When InGa2Br8 (#12) is calculated with r2SCAN+rVV10, the electron density of states mass is 3.7 m_e, the effective density of conduction states at 300 K is 1.8e+20 per cm³, the distance to the next conduction band of its spin is 1.32 eV, the hole mass is 6.8 m_e, the hole density of states mass is 9.8 m_e and the effective density of valence states at 300 K is 7.7e+20 per cm³. When BaTi4O9 (#59) is calculated with r2SCAN shifted to the HSE06 gap, the refractive index at long wavelengths is 2.18, the electronic permittivity is 4.73, the refractive index at 589 nm is 2.24, the birefringence at long wavelengths is 0.054, the birefringence at 589 nm is 0.057 and the Abbe number is 24. In experiments on it, the refractive index is 2.44 (orthorhombic, at 589 nm, greatest principal value). We ran r2SCAN meta-GGA on Nb2Ni9Al (#123) and found that its nearest neighbours (Ni–Al) is 2.51 Å, its nearest neighbours (Ni–Ni) is 2.51 Å and its nearest neighbours (Nb–Ni) is 2.52 Å. We ran r2SCAN+rVV10 shifted to the HSE06 gap on Ba3PN (#194) and found that its refractive index at long wavelengths is 2.86, its electronic permittivity is 8.18, its refractive index at 589 nm is 3.50, its birefringence at long wavelengths is 0.118, its birefringence at 589 nm is 0.090 and its onset of direct absorption at 1 per μm is 1.74 eV. When RaPaO2N (#123) is calculated with r2SCAN meta-GGA, the volume is 18 Å³/atom. When Fe4CoAl (P4/mmm) is calculated with r2SCAN meta-GGA, the field gradient Vzz (Co) is -1.65 ×10²¹ V/m², the field gradient's asymmetry (Co) is 0.00, the quadrupole coupling size (Co) is 16.8 MHz, the highest NQR line (Co) is 3.60 MHz, the field gradient Vzz (Al) is -0.41 ×10²¹ V/m² and the field gradient's asymmetry (Al) is 0.00. We ran r2SCAN + SOC on PbAu2Cl8 (I422) and found that its valence spin splitting is 30 meV, its conduction spin splitting is 15 meV and its conduction spin splitting coefficient α is 0.36 eV Å. We ran r2SCAN+U on NiMnCr2O6 (#146) and found that its formation energy is -2.0 eV/atom.